Simulation summary

1. Li2FeCoP2 (space group P-4m2, no. 115), sodium atom occupying a lithium lattice site (Na_{Li}), site fraction 1/8: PBE ΔE_sub 0.87 eV
2. ζ′-Au5Sn, cadmium atom occupying a tin lattice site (Cd_{Sn}), site fraction 1/4: TPSS (remark: doubtful: it includes the strain energy of another functional's geometry) ΔE_sub 0.06 eV
3. B2 LiPd, nickel atom occupying a palladium lattice site (Ni_{Pd}), site fraction 1/16: PBEsol ΔE_sub 1.19 eV
4. KNa3In2Al2 (space group P-4m2, no. 115), thallium atom occupying an indium lattice site (Tl_{In}) (site 2 of 2), site fraction 1/8: PET-OMat-S (machine-learned potential) ΔE_sub 0.09 eV
5. hexagonal GeSb4Te7 (space group P-3m1), Bi substituting for Sb (site 2 of 2), 1 in 16: MACE-MPA-0 (machine-learned potential) (remark: doubtful: it includes the strain energy of another functional's geometry) ΔE_sub -0.26 eV
6. Au6SnGe (space group Pmm2, no. 25), antimony atom occupying a tin lattice site (Sb_{Sn}), site fraction 1/4: PBEsol ΔE_sub 0.48 eV
7. Ga3Te2Se (space group C2/m, no. 12), cadmium atom occupying a gallium lattice site (Cd_{Ga}) (next to 1 Ga, 2 Se and 1 Te), site fraction 1/18: PBE+D3(BJ) ΔE_sub 0.70 eV
8. tetragonal PbTiO3 (space group P4mm, no. 99), barium atom occupying a lead lattice site (Ba_{Pb}), site fraction 1/6: PBEsol (remark: doubtful) ΔE_sub -4.17 eV
9. alpha-Si3N4, oxygen atom occupying a nitrogen lattice site (O_{N}) (site 4 of 4), site fraction 1/16: SevenNet-0 (machine-learned potential) ΔE_sub -1.52 eV
10. Mg2SnCdSe4 (space group P4/mmm, no. 123), gallium atom occupying a cadmium lattice site (Ga_{Cd}), site fraction 1/4: PBEsol ΔE_sub 0.29 eV
11. Zn3Si2GeN6 (space group P31m, no. 157), gallium atom occupying a silicon lattice site (Ga_{Si}), site fraction 1/6: PET-OMat-S (machine-learned potential) ΔE_sub 1.29 eV
12. CdZnSSe (space group P3m1, no. 156), antimony atom occupying a selenium lattice site (Sb_{Se}) (next to 1 Cd and 3 Zn), site fraction 1/8: MACE-MPA-0+D3(BJ) (machine-learned potential) ΔE_sub 2.01 eV
13. Ba3LaAs2 (space group C2/m, no. 12), silver atom occupying an arsenic lattice site (Ag_{As}), site fraction 1/10: PBEsol ΔE_sub 2.93 eV
14. Pd2Al3 (space group C2/m), Au substituting for Pd, under -1.5% of biaxial strain in the (11-20) plane, 1 in 12: PET-MAD-S 1.6 (machine-learned potential) ΔE_sub 0.93 eV
15. ScGa2AlO6 (space group R3, no. 146), zinc atom occupying a gallium lattice site (Zn_{Ga}) (site 2 of 2), site fraction 1/8: PBEsol (remark: doubtful: it includes the strain energy of another functional's geometry) ΔE_sub 3.13 eV
16. Al4PAs3 (space group Amm2, no. 38), tin atom occupying an arsenic lattice site (Sn_{As}) (site 2 of 2), site fraction 1/12: vdW-DF2 (remark: doubtful: it includes the strain energy of another functional's geometry) ΔE_sub 2.67 eV